DFT results

TM gives the (110) surface of GaGe2Bi in I-42d (10.6 Å film) (remark: doubtful: it includes the strain energy of another functional's geometry) a γ_surf of 0.69 J/m².
HSE06 hybrid DFT predicts that the (100) surface of SrScAs in I4/mmm (8.7 Å film) (remark: doubtful: it includes the strain energy of another functional's geometry) has a γ_surf of 0.79 J/m².
HISS gives the (100) surface of CdHg2SSe2 in Cmc21 (6.4 Å slab) (remark: doubtful: it includes the strain energy of another functional's geometry) a γ_surf of 0.20 J/m².
r2SCAN meta-GGA gives SrCa2YPd in P4/mmm a lattice parameter a of 5.780 Å and a c of 5.490 Å.
HSE06 hybrid DFT gives CsHSe in R3m a computed largest gap near EF of 3.659 eV and a computed gap between the highest occupied and lowest unoccupied levels of 3.659 eV.
SG4 gives W in Pm-3n a computed E_gap of 0.00 eV. In experiments on it, the band gap is 0 eV (β, a metal, no gap).
r2SCAN meta-GGA gives a neutral Cu-on-S antisite (Cu_S) in KCuS in P63/mmc (24-atom cell, chemical potentials of the pure elements) a formation energy E_f of 4.70 eV.
DFT (PBEsol) predicts that AuAg4 in I4/m has a density of electronic states g(E) within roughly 0.2 eV on either side of the Fermi level of 0.261 states/eV per atom, a shear modulus (VRH average) of 34.29 GPa, an E_VRH of 94.49 GPa, a C11 of 166.9 GPa, a C12 of 105.8 GPa and a C13 of 115.6 GPa.